{"formula": "reactant complex of the gas-phase oxidative addition Ru(CH3)Cp(CO) + H2O → RuH(CH3)Cp(OH)(CO)", "case": "2S+1 = 1", "xc": "PBE0-D3(BJ)//ωB97X-D3(BJ)", "remark": "not checked against measurements", "ΔH(298 K) relative to separated reactants [kJ/mol]": -61.1}
{"formula": "the reactant complex of the gas-phase protolysis Ni(NH2)Cl + NH3 → Ni(NH2)2 + HCl", "case": "triplet", "xc": "PW6B95-D3(BJ)//ωB97X-D3(BJ)", "remark": "not checked against measurements", "ΔH(298 K) relative to separated reactants [kJ/mol]": -93.5}
{"formula": "Hf(N(CH3)2)4·N2H4 reactant complex preceding gas-phase protolysis to Hf(N(CH3)2)3(NH2NH) + HN(CH3)2", "case": "2S+1 = 1", "xc": "ωB97M-V//ωB97X-D3(BJ)", "remark": "not checked against measurements", "ΔH(298 K) relative to separated reactants [kJ/mol]": -58.7}
{"formula": "entrance-channel complex of the gas-phase Ta(CH3)3Cl2 + PH3 → Ta(CH3)3(PH2)Cl + HCl protolysis", "case": "2S+1 = 1", "xc": "PBE0-D3(BJ)//ωB97X-D3(BJ)", "remark": "not checked against measurements", "ΔH(298 K) relative to separated reactants [kJ/mol]": -9.1}
{"formula": "intermediate of the gas-phase ligand exchange Ru(Me-amd)2(CO)2 + BCl3 → Ru(Me-amd)Cl(CO)2 + BCl2N(C(CH3)(NCH3))(CH3)", "case": "singlet, with both the old and the new bonds; Me-amd: N,N'-dimethylacetamidinate", "xc": "PBE0-D3(BJ)//ωB97X-D3(BJ)", "remark": "not checked against measurements", "ΔH(298 K) relative to separated reactants [kJ/mol]": -126.7}
{"formula": "complex of Ga(C2H5)3 with atomic fluorine that precedes the gas-phase abstraction yielding Ga(CH3CH)(C2H5)2 and HF", "case": "spin-1/2 state", "xc": "ωB97M-V//ωB97X-D3(BJ)", "remark": "not checked against measurements", "ΔH(298 K) relative to separated reactants [kJ/mol]": -307.6}
{"formula": "RC of the gas-phase OA reaction Rh(acac)(CO) + PH3 -> RhH(acac)(PH2)(CO)", "case": "singlet; acac: acetylacetonate", "xc": "ωB97M-V//ωB97X-D3(BJ)", "remark": "not checked against measurements", "ΔH(298 K) relative to separated reactants [kJ/mol]": -179.7}
{"formula": "pre-reaction complex of the gas-phase silylation MoI4 + Si2H6 → Mo(SiH3)I3 + SiH3I", "case": "total spin 1", "xc": "ωB97M-V//ωB97X-D3(BJ)", "remark": "not checked against measurements", "ΔH(298 K) relative to separated reactants [kJ/mol]": -10.6}